Simulation summary

TiPd in No. 129
functional: r2SCAN meta-GGA
enthalpy of formation: -0.5 eV atom⁻¹